Crystal; Space group; System; Theory; Seebeck coefficient α for a doping density of 1e+18/cm³ at 600 K [μV K⁻¹]; Seebeck coefficient α for a doping density of 1e+19/cm³ at 600 K [μV K⁻¹]; Seebeck coefficient α for a doping density of 1e+20/cm³ at 600 K [μV K⁻¹]; Seebeck coefficient α for a doping density of 1e+21/cm³ at 600 K [μV K⁻¹]
Se2TlTm; R-3m, no. 166; negative charge carriers (e⁻); r2SCAN + spin-orbit coupling; -692; -493; -297; -120